reduced-density amorphous InGaZnO4 (ρ = 5.53 g cm⁻³), O atom (bonded to 2 Ga and 1 Zn; 3.13 Å from the defect) at interstitial H (charge +1; as a hydroxyl; nearest metals Zn at 2.3 Å, Zn at 2.4 Å, In at 2.5 Å, Ga at 2.7 Å and Ga at 3.4 Å) / r2SCAN meta-GGA (remark: such values missed their lab check; a learned potential made the glass) / ¹⁷O quadrupole coupling constant (C_Q) 5.50 MHz / quadrupolar asymmetry 0.69